MgSi10C10 (R3m, rhombohedral), temperature: 300
functional: Boltzmann equation in r²SCAN
mean lattice thermal conductivity at 300 K by the Boltzmann equation in r2SCAN: 104.77 W/(m K)
lattice thermal conductivity in r2SCAN at 300 K in the worst direction: 44.13 W/(m K)
ratio of the lattice thermal conductivity in r2SCAN at 300 K in the best direction to that in the worst: 3.1
mean width of the phonons, as a share of their frequency, in r2SCAN at 300 K: 0.2 %
share of the lattice thermal conductivity that is tunnelling between modes at 300 K by the Boltzmann equation in r2SCAN: 0.22 %

chalcopyrite-type zinc germanium phosphide, temperature: 300
functional: Boltzmann equation in PET-MAD, on a structure that the potential relaxed and DFT didn't
mean lattice thermal conductivity at 300 K by the Boltzmann equation in a learned potential: 39.69 W/(m K)
lattice thermal conductivity in its best direction at 300 K by the Boltzmann equation in a learned potential: 40.01 W/(m K)
lattice thermal conductivity in its worst direction at 300 K by the Boltzmann equation in a learned potential: 39.06 W/(m K)
ratio of the best direction's lattice thermal conductivity to the worst's at 300 K by the Boltzmann equation in a learned potential: 1.02
mean lattice thermal conductivity with one isotope of each element at 300 K by the Boltzmann equation in a learned potential: 43.29 W/(m K)
mean width of the phonons, as a share of their frequency, at 300 K by the Boltzmann equation in a learned potential: 0.82 %
lab value: thermal conductivity = 0.35 W/(cm K), or 35 W/(m K) (chalcopyrite, single crystal)